1. boron nitride [No. 160]: r2SCAN+rVV10 hole mass in the lightest direction 0.73 mₑ, hole mass in the heaviest direction 1.30 mₑ, distance from the holes' edge to the other spin's 0.00 eV, holes' distance to the next band at their edge 0.00 eV